Calculated properties

Task: estimate the optB88-vdW//rev-vdW-DF2 result for cyclic CH(SiH)CHCHCHCH adsorbed on Si-terminated NiSi2(111) (remark: the same calculation in rev-vdW-DF2 missed its lab check).
Answer: formation energy w.r.t. SiH4(g) + CH4(g) + H2(g) 4.84 eV

Task: estimate the RPBE//PBE0-D3(BJ) result for the gas-phase reaction Rh(CH2CHCHCH2)Cp → RhCp + CH2CHCHCH2 (remark: not checked against measurements).
Answer: Δ_rH(298 K) 277.9 kJ/mol

Q: What does rev-vdW-DF2 give for the reaction N(CH3)2* → CH3NCH2* + H* on Si-terminated CoSi2(111) (remark: not checked against measurements)?
A: The ΔE_rxn (species adsorbed separately) is 0.30 eV.

Q: What does r2SCAN+rVV10 give for the removal of one surface atom as AlI(g) on initially bare Al(111), after adsorbing 10.9 I per nm² (0.83 nm² cell) (remark: not checked against measurements; a rebuilt layer, which a real surface needn't reach; an upper bound)?
A: The removal energy at the easiest site found, with any ligands taken from the surface is 1.71 eV.

Task: estimate the rev-vdW-DF2 result for an ordered monolayer of the carboxylic acid C9H18O2 (R-COOH → RCOO* + ½ H2, R = octyl) on bare (110)-oriented molybdenum surface (3.58 molecules/nm², 1 per cell) (remark: not checked against measurements).
Answer: work function of the unfunctionalized surface 4.86 eV

Task: estimate the HSE06-D3(BJ)//r2SCAN+rVV10 with a CCSD(T) cluster correction result for the etch step (*Si)3Si• + FNO(g) → (*Si)3SiF + NO(g) (the dangling bond taking F from FNO) on Si(111) whose top-layer Si atoms each carry one F (simulation cell with a 1.15 nm² cross-section parallel to the surface) (remark: not checked against measurements).
Answer: net reaction energy including product desorption, relative to the separated reactants -3.16 eV, ΔE from separated reactants to adsorbed products, prior to desorption -3.24 eV and desorption energy (E_des) of the gas-phase product 0.08 eV

Task: estimate the ωB97M-V//ωB97X-D3(BJ) result for the breakup of the gaseous Ga(OAc)⁺ ion into a singly charged gallium cation and neutral OAc (remark: not checked against measurements).
Answer: D(0 K) 1.69 eV

Q: What does ωB97M-V//ωB97X-D3(BJ) give for the gas-phase dissociation Li(Me-amd) → Li + Me-amd (Me-amd: N,N'-dimethylacetamidinato) (remark: not checked against measurements)?
A: The D_0 is 3.80 eV.

Q: What does r2SCAN+rVV10//rev-vdW-DF2 give for the reaction Pt(acac)2(g) + SiH3CH3(g) → PtSi(s) + 2 CH3C(O)CHCCH2(g) + HCHO(g) + 2 H2(g) + H2O(g) (acac: acetylacetonate) (remark: this method missed its lab check, putting depositions too far uphill)?
A: The ΔE_el for the reaction is 3.29 eV, the reaction free energy ΔG(T = 200 °C, p_i = 1 bar for each gas) is -0.20 eV, the reaction free energy ΔG(T = 300 °C, p_i = 1 bar for each gas) is -0.83 eV and the reaction free energy ΔG(T = 400 °C, p_i = 1 bar for each gas) is -1.46 eV.

Q: What does ωB97M-V/SMD//B3LYP-D4 with no outer waters give for the aqueous conversion of [MoO2(C4H3O6)(OH)(H2O)]²⁻ (distorted octahedral, singlet, ligand bound by 1 alcohol O and 1 carboxyl O, protonated at alcohol O) to [MoO2(C4H3O6)(OH)]²⁻ (octahedral, singlet, ligand bound by 1 alcohol O, 1 alcohol OH and 1 carboxyl O, protonated at coordinated alcohol O) (balanced by liquid water; ligand, in any protonation state: L-tartrate) (remark: not checked against measurements)?
A: The ΔG°(25 °C) is 1.1 kJ/mol.

Task: estimate the ωB97M-V//ωB97X-D3(BJ) result for the gas-phase reaction MoOCl4 + Si(CH3)(OSiH3)3 → MoO(CH3)Cl3 + SiCl(OSiH3)3 (second reactant: a molecular model of a methyl; surface modeled: a low-k organosilicate) (remark: not checked against measurements).
Answer: enthalpy barrier at 298 K with respect to the free reactants on the singlet potential energy surface 155.9 kJ/mol

Task: estimate the DD-r2SCAN result for a missing O atom complexed with H at an interstitial site in monoclinic Ga2O3 (O site surrounded by 3 Ga atoms averaging 1.91 Å away, m_tot(q = +2) = 1 μB, m_tot(q = +1) = 0 μB, q = +2 not in its ground-state configuration) (remark: one charge is never the lowest (negative U); the pair isn't bound at some charges; the host also self-traps holes; from an extrapolated curve; such barriers missed their lab check, and real ones can be far lower).
Answer: classical barrier for hole capture at charge state +1 (configuration-coordinate diagram) 0.06 eV and Marcus-theory energy barrier to hole capture, initial charge +1 0.08 eV

Q: What does DFT-PBEsol give for W at the Mo(110)/β-Si3N4(0001) coincidence interface (1.05 nm² of interface per solute atom, surface cell ratio 15:2, relative rotation 19.5°, residual Si3N4 strain 3.6% / 1.5%) (remark: the same calculation in r2SCAN missed its lab check; an idealized interface, with no sites tried inside the Si3N4)?
A: The solute-induced change in the work of separation per solute atom in the Rice-Wang model, solute on the Mo side after fracture (negative = embrittling) is 0.03 eV.

Q: What does DD-RSH-CAM give for interstitial H in zinc-blende BP [F-43m]?
A: The shortest H–B separation, defect charge +1 is 1.26 angstrom and the shortest H–B separation, defect charge 0 is 1.23 angstrom.

Q: What does RPBE//rev-vdW-DF2 give for conversion of the ring species cyclo[C(CHCH2)CCHCHCH]* to cyclo[C(CHCH2)CCCHCH]* with release of H* onto Ru(10-15) (remark: not checked against measurements)?
A: The ΔE_rxn (species adsorbed separately) is -0.18 eV.

Task: estimate the r2SCAN+rVV10 result for the reaction AsH3(g) → AsH2* + H* (dissociative adsorption; AsH2 goes to the Ga atom and H to the P atom) at the two atoms of one dimer (bare Ga and bare P) on clean (2×4)-reconstructed (001) surface of GaP with mixed dimers (cell cross-section 2.36 nm² parallel to the surface).
Answer: R(As-Ga) in the transition-state geometry, new bond 2.52 angstrom, R(H-P) in the transition-state geometry, new bond 1.84 angstrom, d(As–H) at the TS (bond cleaved) 1.73 angstrom and lower bound on the imaginary frequency of the transition state 916 cm-1

Task: estimate the DFT (r2SCAN) result for Sn interstitial in a-Si3N4 (defect charge +4, energetically preferred site of each cell, arithmetic mean over cells) (remark: a learned potential made the glass; charge or spin leaves the guest in some cells; an electronic state is unsure; the guest binds to a flaw of the glass in some cells).
Answer: net Bader charge of Sn 1.98 e and total magnetic moment 0 Bohr magnetons

Q: What does B2GP-PLYP-D3(BJ)//ωB97X-D3(BJ) give for the gas-phase dissociative electron attachment e⁻ + TiF4(NCMe) → TiF3(NCMe) + F⁻ (NCMe: acetonitrile) (remark: not checked against measurements)?
A: The 0 K thermochemical threshold energy is 2.03 eV.

Task: estimate the optB88-vdW//r2SCAN+rVV10 result for HfCl4 adsorbed on a full inhibitor layer of bis(dimethylamino)dimethylsilane (bound by SiMe2(NMe2)2 + H* → SiC4H12N* + C2H7N; 2.0 per nm²), less one molecule per cell, on β-Si3N4(0001) surface terminated with 6.0 OH nm⁻² and 6.0 NH nm⁻² (cell footprint 1.50 nm²) (remark: not checked against measurements; includes a rearrangement of the surface; the slab has a lower form).
Answer: ΔE_ads for the molecularly adsorbed state (negative = stable) -1.76 eV

Q: What does r2SCAN+rVV10 give for a free-standing (10-10) film of 6 cation layers cut from wurtzite (P63mc) AlN (at -2% biaxial strain, bare) (remark: this method missed its lab check)?
A: The (d_1,2 − d_bulk)/d_bulk for cation planes numbered from the surface (mean over both sides of the slab) is -2.3 %, the (d_2,3 − d_bulk)/d_bulk for cation planes numbered from the surface (mean over both sides of the slab) is -0.4 % and the (d_3,4 − d_bulk)/d_bulk for cation planes numbered from the surface (mean over both sides of the slab) is -0.1 %.

Q: What does RPBE//rev-vdW-DF2 give for the reaction Al(C2H5)3* → Al(C2H5)2* + C2H5* on Al-terminated RuAl(100) precovered with 4.7 C2H5 per nm² (1.07 nm² of surface per periodic cell) (remark: the barrier may be too high, as the path starts above the reactants' lowest state; the layer rearranges into a higher form than its reference, and a lower one may exist; it binds differently on the clean surface)?
A: The ΔE_TS relative to the clean surface (gas-phase reference for both) is 3.08 eV.

Task: estimate the ωB97X-D3(BJ) result for gaseous NbO2Br⁺ (doublet, cation of: bromodioxoniobium).
Answer: harmonic vibrational frequency of mode 1 of 6 (ascending order) 140 cm-1, harmonic vibrational frequency of mode 2 of 6 (ascending order) 182 cm-1, harmonic vibrational frequency of mode 3 of 6 (ascending order) 218 cm-1, harmonic vibrational frequency of mode 4 of 6 (ascending order) 369 cm-1, harmonic vibrational frequency of mode 5 of 6 (ascending order) 665 cm-1 and harmonic vibrational frequency of mode 6 of 6 (ascending order) 1073 cm-1

Task: estimate the B2GP-PLYP-D3(BJ)//ωB97X-D3(BJ) result for gaseous SiOI2 (name: diiodooxosilicon).
Answer: ionisation energy (vertical) 10.34 eV and adiabatic ionization potential 9.96 eV

Task: estimate the RPBE + transition-state theory with a kT/h prefactor result for an As dangling bond with mixed Al/Ga/In back bonds (one of each) near the As-terminated In0.5Ga0.5As(001)/Al2O3 interface (1.1 Å into the In0.5Ga0.5As from interface 1, the upper As-terminated (001) face of In0.5Ga0.5As against Al2O3, total charge 0, reaction: As• + H2 → As-H + H) (remark: one path at one site in one model; the released atom ends up bonded, not free; not checked against measurements).
Answer: log10 of the forward rate constant (s⁻¹) from the ZPE-corrected barrier at 125 °C 5.9, log10 of the forward rate constant (s⁻¹) from the ZPE-corrected barrier at 400 °C 9.0, zero-point-corrected log10 of the reverse reaction rate in s⁻¹ at 125 °C 3.6 and zero-point-corrected log10 of the reverse reaction rate in s⁻¹ at 400 °C 7.6